GGA-PBEsol predicts that Pd1 Pt1 Si1 (I-4m2) has a density of states within about 0.2 eV of the Fermi level of 0.429 states/eV per atom and a mean Fermi velocity of 6.776 10⁵ m/s.
GGA-PBE gives Co1 Hf1 P1 Zr1 (P2_1/m) (-1.5% uniaxial strain along [100]) a density of states within about 0.2 eV of the Fermi level of 0.817 states/eV per atom, an energy relative to the unstrained cell of 2.749 meV/atom and a uniaxial stress, positive in tension of -3.385 GPa.
GGA-PBE gives indium(III) arsenide (Fm-3m) (on the lattice of InSb) a density of states within about 0.2 eV of the Fermi level of 0.750 states/eV per atom and a mean Fermi velocity of 7.118 10⁵ m/s.
PBE+SOC predicts that C1 N1 Ta1 W1 (Pmm2) (+3% uniaxial strain along [001]) has a density of states within about 0.2 eV of the Fermi level of 0.102 states/eV per atom.